Calculated properties

Formula, Symmetry, System, Method, Result
YScB₂O₆, R3̄, -, GGA-PBE, mean electron mass 1.80 electron masses
TiS₂, -, nanosheet, GGA-PBE, electron affinity 5.72 eV